- reaction CH3N(C)CH2CN(CH3)CH3* + O* → CH3N(C)CH2CN(CH2)CH3* + OH* on the Ni(111) surface: r2SCAN+rVV10//rev-vdW-DF2 (remark: not checked against measurements) Δ_rE for separately adsorbed species 0.02 eV
- reaction H2* → 2 H* on Ni/Si-terminated NiSi(111) precovered with 5.2 H per nm², A = 1.16 nm²: RPBE//rev-vdW-DF2 (remark: not checked against measurements; the layer rearranges into a higher form than its reference, and a lower one may exist; the search may have missed a lower arrangement of the layer) Δ_rE for separately adsorbed species 0.08 eV